NH₂/NH-terminated amorphous Si₃N₄ (4.3 NH₂/nm², 4.3 NH/nm²), reaction N-H* + Ru(dmpd)2 → N-Ru(dmpd)* + Hdmpd (Ru(dmpd)2 = bis(2,4-dimethylpentadienyl)ruthenium) at a full inhibitor layer of acetic acid (bound by AcOH + NH2* → C2H3O2* + NH3; 4.3 per nm²), simulation cell cross-section 1.16 nm² / r2SCAN+rVV10 (remark: a spectator ligand has slipped on or left its metal; one patch of a glass that a learned potential made; the slab has a lower form) / q_Bader of the reacting N atom at the transition state: -2.04 e / q_Bader of the reacting H atom at the transition state: 0.26 e / q_Bader of the reacting Ru atom at the transition state: 0.94 e / q_Bader of the reacting C atom at the transition state: -0.22 e